Simulation summary

Crystal; Space group; Method; Bulk modulus B0 [GPa]
orthorhombic CoSe2; -; PBEsol; 128
CoCuAl intermetallic; I4mm, #107; PBEsol; 175